Computed values

formula; space group; case; method; remark; resonant phonon-scattering frequency [THz]
zinc-blende BP; -; ruthenium replacing boron (Ru_B), charge state +1; PBEsol (partly with r2SCAN force constants) + T-matrix; "not checked against measurements; from a small supercell, whose images affect the defect strongly"; 3.7
beta-SiC; -; cadmium replacing silicon (Cd_Si), q = +1, 3 unpaired spins; r2SCAN + T-matrix; "not checked against measurements; the defect's scattering is probably a little low; a weak resonance can come from the cell's size; leaves out scattering by the defect's spin or reorientation"; 3.8
zinc-blende InAs; F-43m; O on As's site, charge +1; HSE06 (partly with r2SCAN force constants) + T-matrix; "not checked against measurements; the defect's scattering is probably a little low; a weak resonance can come from the cell's size"; 0.97
zinc-blende BN; -; indium replacing boron (In_B), neutral charge state; r2SCAN + T-matrix; not checked against measurements; 5.3
diamond (C); -; magnesium on a lattice site (Mg_C), charge state -2; r2SCAN + T-matrix; not checked against measurements; 9.5
wurtzite AlN; P63mc; Cl on N's site, charge +2; r2SCAN + T-matrix; "not checked against measurements; the defect's scattering is probably a little low; a weak resonance can come from the cell's size"; 5.0
Si; -; magnesium on a lattice site (Mg_Si), charge state -2; HSE06 (partly with r2SCAN force constants) + T-matrix; not checked against measurements; 3.1
zinc-blende AlP; F-43m; H on P's site, neutral, H relaxed off the site, like an interstitial beside a vacancy; PBEsol (partly with r2SCAN force constants) + T-matrix; not checked against measurements; 2.1
GaAs; -; magnesium interstitial (Mgᵢ), charge state +2; HSE06 (partly with r2SCAN force constants) + T-matrix; "not checked against measurements; the defect's scattering is probably a little low; a weak resonance can come from the cell's size"; 4.4
zinc-blende InP; F-43m; V on In's site, neutral, 2 unpaired electrons; PBEsol (partly with r2SCAN force constants) + T-matrix; "not checked against measurements; leaves out scattering by the defect's spin or reorientation"; 2.8
beta-Si₃N₄; -; vanadium replacing silicon, q = -1, 2 unpaired spins; PBEsol (partly with r2SCAN force constants) + T-matrix; "not checked against measurements; the defect's scattering is probably a little low; a weak resonance can come from the cell's size; leaves out scattering by the defect's spin or reorientation; this method makes the pure crystal's conductivity far too high"; 4.2